DFT results

a short-circuited asymmetric capacitor of tetragonal PbTiO₃ (001) (P4mm) on SrRuO₃(001) with SrO termination, topped by Ir(001) (17 cation planes thick, ending in TiO2, cubic perovskite SrRuO3 and fcc Ir strained to fit the film, abrupt single-domain model, polarized away from the top interface, reached by spontaneous reversal from the opposite polarity, at the interface that the polarization points away from) was studied in r2SCAN+rVV10 (remark: not checked against measurements; the film reconstructed here), where its distance from the film's outermost cations to the electrode's first plane equals 2.27 Å, its buckling of the electrode's first plane equals 0.00 Å, its Bader charge of the nearer half of the electrode equals 1.75 e/nm², its mean Bader charge of the film's outermost O equals -1.11 e and its greatest height of the film's O beyond its outermost cations equals 0.23 Å.